Simulation summary

Task: estimate the r2SCAN+rVV10 result for orthorhombic Sr3Ag4Sb4 (Immm).
Answer: formation energy -0.71 eV atom⁻¹